* B5CSc2Ti2 (space group P-3m1): DFT (r2SCAN) heat of formation -0.90 eV per atom
* CoCuF7Rb (space group Pm): r2SCAN+U ρ 4.18 g/cm^3, E_hull (compound itself excluded from the hull) 11 meV atom⁻¹
* F3InMnO (space group Amm2): r2SCAN+U V/N 13.5 Å3/atom
* LaPCl (space group P21/c): r2SCAN+rVV10 calculated bandgap 0.98 eV